Relaxed structures from a DFT study of the aqueous cleavage of the Ge-O bond of Ge(OH)-OGeOH (a cluster model of GeO) by OH⁻; 3 further explicit waters

They can include metastable forms and fragments. Learned potentials proposed many of the starting structures.

The reactants' complex (2 Ge, 9 H and 7 O atoms, charge -1, singlet), relaxed in B3LYP-D4 in a continuum of water:
18
pbc="F F F"
O 0.068 -1.33 -0.045
Ge 0.161 -1.53 1.701
O 1.969 -1.068 1.984
Ge 3.449 -1.152 0.923
O 2.656 -1.454 -0.694
O 1.459 1.837 1.851
O -2.309 -1.112 -1.122
O 0.364 1.315 -0.657
O -2.433 1.612 -0.985
H 0.297 0.34 -0.469
H 1.659 -1.438 -0.582
H 1.712 0.921 2.075
H -2.942 -1.578 -0.555
H -1.404 -1.255 -0.685
H 1.048 1.741 0.959
H -0.573 1.58 -0.783
H -2.477 0.624 -1.063
H -2.704 1.946 -1.853

The products' complex (2 Ge, 9 H and 7 O atoms, charge -1, singlet), relaxed in B3LYP-D4 in a continuum of water:
18
pbc="F F F"
O -1.274 -0.245 2.126
Ge -2.652 -0.643 1.004
O -1.799 -0.674 -0.608
Ge 2.069 0.503 -0.236
O 1.255 1.728 -1.472
O -1.436 1.827 -1.895
O 0.872 1.028 1.15
O 0.867 -0.968 -0.62
O 0.545 -2.559 1.604
H -0.463 0.181 1.72
H 1.823 1.843 -2.25
H -1.712 0.985 -1.477
H -0.453 1.822 -1.774
H 1.365 1.419 1.887
H 1.167 -1.462 -1.398
H -0.8 -0.747 -0.593
H 0.724 -2.052 0.774
H -0.1 -1.986 2.058

An intermediate (2 Ge, 9 H and 7 O atoms, charge -1, singlet), relaxed in B3LYP-D4 in a continuum of water:
18
pbc="F F F"
O -2.08 0.992 -1.546
Ge -1.395 1.875 -0.087
O 0.315 1.301 -0.145
Ge 1.334 -0.009 -1.101
O 0.096 -0.194 -2.573
O 0.474 -1.436 -0.119
O 1.508 1.748 2.237
O -2.251 -1.667 -0.289
O 0.592 -0.928 2.6
H 0.47 0.221 -3.365
H 1.118 1.65 1.327
H -1.343 0.538 -2.042
H 0.936 -2.273 -0.285
H 2.466 1.795 2.097
H -2.461 -0.825 -0.734
H -1.264 -1.631 -0.217
H 0.947 -0.014 2.605
H 0.538 -1.143 1.638

An intermediate (2 Ge, 9 H and 7 O atoms, charge -1, singlet), relaxed in B3LYP-D4 in a continuum of water:
18
pbc="F F F"
O 0.667 0.653 -2.284
Ge -0.905 0.02 -2.614
O -1.629 0.121 -0.752
Ge -2.187 -1.592 0.291
O -0.732 -2.565 -0.342
O 0.922 2.336 -0.247
O -1.294 -0.929 1.837
O 1.062 0.431 1.766
O 1.754 -1.135 -0.459
H 1.43 -0.497 -1.144
H -1.014 0.621 -0.183
H 0.819 1.729 -1.043
H -1.936 -0.549 2.457
H 0.179 -0.017 1.812
H 0.943 1.174 1.13
H 0.158 2.929 -0.282
H 1.634 -0.641 0.384
H 0.128 -2.087 -0.33
